DFT results

aluminium nitride (AlN), Ru_Al, charge -1, spin 1, about C3v symmetry, nucleus: Al with 4 N at 1.85 to 1.92 Å, 2.92 Å from the atom with the most spin, mean of 3 alike; r2SCAN on HSE06 geometries (remark: the ground state is unsure; the sign means little, as η is near 1); quadrupole coupling eQVzz/h of ²⁷Al -2.09 MHz
alpha-Al2O3 (R-3c), F on O's site next to Mg on Al's site, charge -1, spin 1/2, about C1 symmetry, nucleus: Al with 5 O at 1.83 to 2.04 Å, with the most spin; r2SCAN on HSE06 geometries (remark: this charge is never the stable one); quadrupole coupling eQVzz/h of ²⁷Al -7.88 MHz; net spin on the atom (in its Voronoi cell) 0.291 electrons